First-principles data

Calculations on a (0 0 1)-oriented orthorhombic PdAg2 surface (Pnma, orthorhombic) (slab thickness = 9.1 Å) with DFT (PBEsol) yield a surface energy of 1.27 J/m2. With SevenNet-0 (machine-learned potential), we obtain for a (1 1 0)-oriented tetragonal Rb4KF5 surface (I4/m, tetragonal) (slab thickness = 12.4 Å) a surface energy of 0.28 J/m2. Calculations on a (0 1 0)-oriented monoclinic NiAuSn4 surface (P21/c, monoclinic) (slab thickness = 12.7 Å) with r2SCAN meta-GGA yield a surface energy of 0.53 J/m2. Calculations on a (1 0 0)-oriented monoclinic Sc2Co2Si surface (C2/c, monoclinic) (slab thickness = 12.7 Å) with HSE12s (remark: doubtful: it includes the strain energy of another functional's geometry) yield a surface energy of 1.86 J/m2. Calculations on a (1 0 0)-oriented monoclinic Zr2Pt2Ga surface (C2/c, monoclinic) (slab thickness = 4.4 Å) with PET-MAD-S 1.6 (machine-learned potential) yield a surface energy of 1.77 J/m2. With AM05, we obtain for a (0 1 0)-oriented monoclinic Ca6O5F surface (C2/m, monoclinic) (slab thickness = 15.2 Å) (remark: doubtful: it includes the strain energy of another functional's geometry) a surface energy of 1.34 J/m2. Calculations on the (10-10) surface of BaTiBi3 (P63/mmc) (13.0 Å film) with DFT (PBEsol) yield a surface energy of 0.33 J/m2. Calculations on a (0 0 1)-oriented orthorhombic ScAsSe surface (Pnma, orthorhombic) (slab thickness = 18.1 Å) with PET-OMAD-S (machine-learned potential) yield a surface energy of 0.87 J/m2.